{"compound": "a-SiO2 with a surface OH coverage of 4.1 per nm²", "system": "full inhibitor layer of pivalic acid (bound by tBuCOOH + OH* → C5H9O2* + H2O), lateral cell area 1.45 nm², 2.8 molecules per square nanometre", "method": "r2SCAN+rVV10", "remark": "this method missed its lab check on layers' densities and losses; one patch of a glass that a learned potential made; the slab has a lower form", "mean reaction energy per molecule [eV]": -0.04, "reaction energy of putting back the most weakly held molecule [eV]": 0.03}